DFT results

With r2SCAN, we obtain for Sn6TiO8 (P21/c) a volume of 17.5 Å3/atom. With r2SCAN, we obtain for V4CP3 (P63/mmc) a compression modulus of 207 GPa. With HSE06, we obtain for ordered GaSe0.75S0.25 (P63/mmc) a calculated direct gap Eg^dir of 1.99 eV. With PET-MAD, by classical dynamics at 300 K, we obtain for LiN (Pnma) (temperature: 800) a coefficient of linear thermal expansion (CLTE) at room temperature from MD simulations using a universal machine-learning potential of 29.5 ppm/°C. Calculations on trirutile VTa2O6 with HSE06, on the structure from r2SCAN+U, of the electrons alone, at long wavelengths yield an optical refractive index of 2.356 and a refractive index anisotropy (Δn) of 0.227. Calculations on Sr6ScAlB6O18 (R-3) with r2SCAN yield a volume of 11.8 Å3/atom. Calculations on Mg6ZrS8 (P-3m1) with HSE06 yield a calculated energy band gap of 2.75 eV. With r2SCAN+rVV10, we obtain for MgBe3NOF9 (P3c1) a net magnetic moment μ of 0.00 μB per atom. Calculations on KTlCdSe3 (Cc) (temperature: 300, mass of: Tl, mass: 114.8) with Boltzmann equation in r2SCAN+rVV10, with Tl's mass set to 114.8 yield a share of κ_lat due to interband phonon tunnelling at room temperature (r2SCAN, Boltzmann equation, mass substitution on one element) of 33.90 %, a Γ_4ph/Γ_total of heat-carrying phonons at room temperature (r2SCAN, BTE, mass of one element changed) of 16.2 %, a phonon MFP at 50% κL accumulation at room temperature from the r2SCAN BTE with the atomic mass of one element modified of 21.5 nm, a lattice thermal conductivity along the a axis at room temperature from the Boltzmann transport equation in r2SCAN with the atomic mass of one element changed of 0.64 W/mK, a r2SCAN lattice thermal conductivity κ_lat in the b direction at room temperature from the Boltzmann transport equation with one element's mass altered of 0.65 W/mK and a κL along c at room temperature (r2SCAN BTE, mass of one atomic species changed) of 0.32 W/mK. Calculations on HfSc2B6 (R-3m) with r2SCAN yield a net magnetic moment μ of 0.00 μB per atom. With isotropic Eliashberg theory in r2SCAN, we obtain for Zr2BS (R-3m) (spin-orbit: if heavy) a superconducting critical temperature Tc (isotropic Migdal–Eliashberg, r2SCAN, with any spin–orbit coupling correction) of 0.2 K. Calculations on Rh3V(110) surface (Pm-3m) with r2SCAN yield a vacuum work function of 4.29 eV. With strained cells' stresses (r2SCAN+rVV10), we obtain for HfCuTlTe3 (Pnma) a longitudinal modulus used as AMSET input of 63 GPa. With r2SCAN+rVV10, we obtain for RbLi2I3 (Pmn21) a net magnetic moment μ of 0.00 μB per atom. Calculations on Co3YO6 (Cmcm) with HSE06 yield a calculated direct gap Eg^dir of 4.18 eV. With r2SCAN+rVV10, we obtain for GaBe2LiSe4 (I-42m) a calculated energy band gap of 2.91 eV. With HSE06, we obtain for SnZr2Ba4TeO12 (R3) a calculated fundamental gap including spin–orbit effects of 3.20 eV. Calculations on Al5Zr4C7 (P63/mmc) with r2SCAN+rVV10 yield a net magnetic moment μ of 0.00 μB per atom. With r2SCAN+U+rVV10, we obtain for Rb2CuScCl6 (Fm-3m) a theoretical density of 3.29 g/cm3 and an energy relative to the most stable decomposition products of 8 meV per atom. With r2SCAN, we obtain for Nb3NiBiPb3O13 (Pc) a volume of 14.1 Å3/atom. With r2SCAN+rVV10, we obtain for HfRb2Te2F (P-3m1) a formation energy from the elements of -1.66 eV/atom. With HSE06, we obtain for joegoldsteinite (manganese thiochromite) a mean free path above which phonons carry half of the heat at room temperature (Boltzmann transport, HSE06) of 155.5 nm and a fractional four-phonon scattering rate Γ4/Γ_tot of heat-carrying phonons at room temperature from the HSE06 Boltzmann transport equation (BTE) of 4.6 %. With r2SCAN+rVV10, we obtain for Na3Ba2SrTi3Ta3O18 (P3m1) a formation energy from the elements of -3.19 eV/atom. With r2SCAN, we obtain for Cu5Te4 (Pmm2) a theoretical density of 7.14 g/cm3, an energy relative to the most stable decomposition products of 5 meV per atom, a cohesive energy of 3.25 eV/atom and a N(EF) of 0.41 per eV per atom. Calculations on rhodium vanadate (P43) with HSE06 yield a net magnetic moment μ of 0.00 μB per atom. With r2SCANh, we obtain for Sn2Cd2GeTe3Se2 (R3m) a formation energy from the elements of -0.39 eV/atom. With r2SCAN, we obtain for Pa3AgN4S2 (R3m) a theoretical density of 8.91 g/cm3, an energy relative to the most stable decomposition products of 1 meV per atom and a cohesive energy of 6.49 eV/atom. Calculations on Na2PrIO6 (P21/c) with HSE06 (remark: 4f levels left out) yield a calculated direct gap Eg^dir of 4.68 eV. With r2SCAN, we obtain for Al13Mg3O2 (P-3m1) an electrical resistivity of a square nanowire 8 nm wide at room temperature (r2SCAN, with any SOC correction) of 9.9 μΩ·cm, a Drude momentum relaxation time of electrons at room temperature in r2SCAN, with any spin-orbit coupling correction included of 12.6 fs, a r2SCAN Ziman electron-phonon resistivity at 77 K, SOC-corrected where applicable of 0.77 μΩ·cm, a Drude plasma energy at the r2SCAN level, with any correction for the spin-orbit interaction of 7.08 eV, a temperature coefficient of the phonon-limited resistivity at room temperature (r2SCAN, with any spin-orbit correction) of 0.397 % per K and a resistivity anisotropy ρ_max/ρ_min (r2SCAN, with any spin-orbit correction) of 60.48. Calculations on Au5Gd3O12 (C2/c) with HSE06 yield a calculated energy band gap of 2.42 eV. With r2SCAN, we obtain for CdAu5Si (Cmcm) a volume of 18.0 Å3/atom. Calculations on W2Ta3 (I4/mmm) with r2SCAN+rVV10 yield a formation energy from the elements of -0.09 eV/atom.